## Hg2GeO4 in #70
r2SCAN+rVV10 results
net magnetization: 0.00 Bohr magnetons per atom

## CsAgMgI4 in I222
r2SCAN+rVV10 results
net magnetization: 0.00 Bohr magnetons per atom

## cubic SrTiO3
r2SCANh results
net magnetization: 0.00 Bohr magnetons per atom

## CrMoI6 in #43
DFT-PBE results
net magnetization: 0.75 Bohr magnetons per atom

## NaSrBiF6 in #143
DFT (r2SCAN) results
net magnetization: 0.00 Bohr magnetons per atom

## NbSi in Cmcm
DFT (r2SCAN) results
net magnetization: 0.00 Bohr magnetons per atom

## Mn9Al2Si8O24(OH)8 in P-1
r2SCAN+U+rVV10 results
remark: the magnetic order is undecided
net magnetization: 0.08 Bohr magnetons per atom

## Co3InN in #221
r2SCAN+rVV10 results
net magnetization: 0.65 Bohr magnetons per atom

## LiTaN2 in #156
DFT (r2SCAN) results
net magnetization: 0.00 Bohr magnetons per atom

## Mn2CoSn2 in #72
DFT (r2SCAN) results
net magnetization: 0.00 Bohr magnetons per atom

## HgPtF6 in C2/m
DFT (r2SCAN) results
net magnetization: 0.00 Bohr magnetons per atom

## Sc7Mg3Zr2Si8 in P2/m
DFT (r2SCAN) results
net magnetization: 0.03 Bohr magnetons per atom